compound, symmetry, system, functional, r2SCAN T_c for p-type doping of 0.05 holes per atom [K], "superconducting critical temperature T_c at a hole doping of 0.05 per atom (anisotropic theory, r2SCAN) [K]", electron-phonon coupling strength calculated with r2SCAN at a hole concentration of 0.05 per atom, logarithmic average frequency of the Eliashberg function α²F(ω) from r2SCAN with 0.05 doped holes per atom [meV]
AlSiCN, "Pmn2_1, no. 31", "carriers: holes, per-atom: 0.05", r²SCAN, 1.3, 1.3, 0.371, 52.5
Al2SnTe, "I-42d, no. 122", "carriers: holes, per-atom: 0.05", r²SCAN, 1.8, 1.8, 0.55, 11.4
Ag2HgSiTe3Se, "P1, no. 1", "carriers: holes, per-atom: 0.05", r²SCAN, 1.4, 1.5, 0.712, 4.0
stannite Cu2MgSnSe4, -, "carriers: holes, per-atom: 0.05", r²SCAN, 0.0, 0.0, 0.109, 9.7
InP, -, "carriers: holes, per-atom: 0.05", r²SCAN, 0.0, 0.0, 0.171, 15.3
Ag2HgGeTe4, "I-42m, no. 121", "carriers: holes, per-atom: 0.05", r²SCAN, 0.0, 0.0, 0.262, 5.6
ScInTe3, "R3m, no. 160", "carriers: holes, per-atom: 0.05", r²SCAN, 0.0, 0.0, 0.195, 7.2
Mg2CdZn2Se5, "Imm2, no. 44", "carriers: holes, per-atom: 0.05", r²SCAN, 0.0, 0.0, 0.233, 9.7
Cu2CdSnTe2S2, "C2, no. 5", "carriers: holes, per-atom: 0.05", r²SCAN, 0.0, 0.0, 0.191, 10.8
Ag2HgSiTe4, "I-42m, no. 121", "carriers: holes, per-atom: 0.05", r²SCAN, 0.0, 0.0, 0.307, 6.3
AgCuCdSiTe4, "I-4, no. 82", "carriers: holes, per-atom: 0.05", r²SCAN, 0.0, 0.0, 0.193, 8.6
HgCdTe2, R3m, "carriers: holes, per-atom: 0.05", r²SCAN, 0.0, 0.0, 0.161, 5.5